DFT results

Formula  Space group  System  Method  Zinc vacancy migration energy [eV]
Cs2Zn3S4  Ibam  ion: Zn, by: vacancy, directions: 1  r²SCAN (on a learned potential's structures, which DFT didn't relax again where its forces were small, with any size correction from that potential's own relaxations)  0.40